HSE06 ΔSCF on r2SCAN+rVV10 geometries gives a C atom (in C11H24N3Zr; bonded to 3 H, N and Zr) of reacted ZrCp(NMe2)3 (turned into C11H24N3Zr (with H from the slab, on Hf and O)) on HfO2(001) (monoclinic, hydroxylated, bridging OH at 7.6 nm⁻²) (coverage 0.95 per nm²) (remark: not checked against measurements; other products may be lower) a ΔBE(C 1s) relative to C bound to 3 H and N in CpZr(NMe2)3 vapor of -0.55 eV.